DFT results

When Y2Ir2In in Immm is calculated with HSE, the theoretical band gap is 0.0 eV.
When SrWO4 in P2/c is calculated with HSE06+BSE, the binding energy of the lowest direct exciton is 1.628 eV, the energy of the lowest bright exciton is 3.525 eV and the refractive index at 589 nm with excitons is 2.042. Measurements on SrWO4 (I41/a) find a refractive index of 1.8618 (at 589 nm, in the basal plane).
When WMo3SSe7 in #156 (at 1.5 GPa) is calculated with r2SCAN+D3(BJ), the theoretical band gap is 0.7 eV.
When L10 NiPt in P4/mmm is calculated with GGA-PBEsol, the volume is 13 Å³ per atom.
When Ba3La in #225 is calculated with AM05, the density of states within about 0.2 eV of the Fermi level is 1.127 states/eV per atom, the mean Fermi velocity is 3.129 10⁵ m/s, the shear modulus (Hill average) is 9.63 GPa, the Young's modulus (Hill average) is 22.85 GPa, the elastic constant C11 is 19.36 GPa and the elastic constant C12 is 8.53 GPa.
We ran r2SCANh on Pb8S3SeTe4 in #166 and found that its theoretical band gap is 1.2 eV.
We ran GGA-PBEsol on LaAsO3 in #160 and found that its volume is 20 Å³ per atom.
We ran r²SCAN on Cd3Sn2SeTe4 in #107 (on the lattice of Pb3Sn2SeTe4) (remark: doubtful: a control may not isolate what it is meant to, or may not be quite as described) and found that its density of states within about 0.2 eV of the Fermi level is 0.155 states/eV per atom.